First-principles data

Task: estimate the r²SCAN+rVV10 result for the etch step XeF2(g) → F (on 3 Ta) + XeF (near the surface, with no covalent bond to it) (XeF2 breaking its Xe-F bond) on clean Ta-terminated θ-TaN(0001) (0.89 nm² cell) (remark: not checked against measurements; no saddle was found; the surface is metastable, as it has a lower form).
Answer: E_a from the initial state of the path 0.00 eV